1. BaNi2Ge (P63/mmc): r²SCAN lattice parameter a 4.133 Å, c lattice constant 11.09 Å
2. PdAu5In2 (Pbam): r²SCAN lattice parameter a 6.010 Å, lattice parameter b 11.63 Å, c lattice constant 4.112 Å
3. InAl3P3As (No. 25), C_P defect (site 3 of 3), substitution level 1/12: r²SCAN lattice parameter a 3.944 Å, lattice parameter b 3.908 Å, c lattice constant 11.21 Å, doped-site bond distance d_avg, averaged over the 4 nearest neighbours 2.013 Å, change in cell volume per atom -3.252 %
4. CrTi3TaC5 (No. 160), Hf_Ti defect (site 3 of 3), substitution level 1/12: r²SCAN lattice parameter a 3.093 Å, c lattice constant 37.15 Å, doped-site bond distance d_avg, averaged over the 6 nearest neighbours 2.233 Å, change in cell volume per atom 1.221 %
5. Sc3Ru2In3 (P31m): r²SCAN lattice parameter a 7.450 Å, c lattice constant 3.278 Å
6. Y2Si3 (No. 12): r²SCAN lattice parameter a 7.145 Å, lattice parameter b 8.496 Å, c lattice constant 3.908 Å, volumetric mass density 4.383 g/cm^3, mean nearest-neighbour distance 2.681 Å, Si–neighbour distance averaged over the 8 closest atoms 2.829 Å
7. Ag3NO3Se (No. 161), Ge_N defect, substitution level 1/4: r²SCAN lattice parameter a 8.532 Å, c lattice constant 11.81 Å, mean shortest interatomic distance from the doping site 2.446 Å, change in cell volume per atom 3.921 %
8. ScZr2Al (P4/mmm): r²SCAN lattice parameter a 4.377 Å, c lattice constant 4.380 Å
9. Ba2CuZnO4 (No. 123), Sb_Cu defect, substitution level 1/4: r²SCAN lattice parameter a 3.991 Å, c lattice constant 8.873 Å, doped-site bond distance d_avg, averaged over the 4 nearest neighbours 1.982 Å, change in cell volume per atom 1.046 %
10. Ga4Al2N3P3 (No. 3), Si_P defect (next to 4 Ga), substitution level 1/6: PBEsol lattice parameter a 4.908 Å, lattice parameter b 5.077 Å, c lattice constant 7.825 Å, doped-site bond distance d_avg, averaged over the 4 nearest neighbours 2.318 Å, change in cell volume per atom 0.387 %
11. Ta3V2N5 (P-6m2): r²SCAN lattice parameter a 2.873 Å, c lattice constant 13.90 Å
12. Hf2TaSSe5 (No. 156): r2SCAN+D3(BJ) lattice parameter a 3.644 Å, c lattice constant 18.49 Å
13. Hf2NbPd9 (No. 123), Mo_Hf defect, substitution level 1/4: r²SCAN lattice parameter a 3.960 Å, c lattice constant 11.92 Å, doped-site bond distance d_avg, averaged over the 12 nearest neighbours 2.819 Å, change in cell volume per atom -0.374 %
14. magnesium diiodide (MgI2) (No. 156): r2SCAN+D3(BJ) lattice parameter a 4.154 Å, c lattice constant 20.72 Å
15. Pd2NiAg3Sn2 (Pm), Li substituting for Pd (site 2 of 2), 1 in 8: r²SCAN lattice parameter a 4.965 Å, lattice parameter b 4.592 Å, c lattice constant 5.865 Å, doped-site bond distance d_avg, averaged over the 12 nearest neighbours 2.897 Å, change in cell volume per atom 0.324 %
16. SrLaGe4 (No. 119): r²SCAN lattice parameter a 4.577 Å, c lattice constant 14.15 Å
17. pyrite-type magnesium dioxide, Na_Mg defect, substitution level 1/16: r²SCAN lattice parameter a 4.859 Å, doped-site bond distance d_avg, averaged over the 6 nearest neighbours 2.256 Å, change in cell volume per atom 1.564 %
18. zincblende zinc polonide, Au_Zn defect, substitution level 1/16: r²SCAN lattice parameter a 6.325 Å, doped-site bond distance d_avg, averaged over the 4 nearest neighbours 2.796 Å, change in cell volume per atom 0.014 %
19. Ga4As3Sb (No. 20), Se_As defect (site 1 of 2), substitution level 1/12: r²SCAN lattice parameter a 11.64 Å, lattice parameter b 11.61 Å, c lattice constant 5.807 Å, doped-site bond distance d_avg, averaged over the 4 nearest neighbours 2.593 Å, change in cell volume per atom 1.437 %
20. ScAgZn2 (No. 225): r²SCAN lattice parameter a 6.398 Å, volumetric mass density 7.193 g/cm^3, mean nearest-neighbour distance 2.770 Å, shortest interatomic contact 2.770 Å
21. Pd3NiGa4 (No. 146): r²SCAN lattice parameter a 6.888 Å, c lattice constant 8.277 Å
22. MgIn2P2 (P63/mmc), Si substituting for P, 1 in 16: r²SCAN lattice parameter a 3.949 Å, c lattice constant 16.98 Å, doped-site bond distance d_avg, averaged over the 6 nearest neighbours 2.688 Å, change in cell volume per atom 0.460 %
23. manganous carbonate (MnCO3) (No. 13): r²SCAN (remark: not the ground state) lattice parameter a 3.808 Å, lattice parameter b 4.782 Å, c lattice constant 6.082 Å
24. La5CoSn (No. 123), Ni_Co defect, substitution level 1/4: r²SCAN lattice parameter a 5.007 Å, c lattice constant 8.280 Å, doped-site bond distance d_avg, averaged over the 8 nearest neighbours 3.015 Å, change in cell volume per atom 0.349 %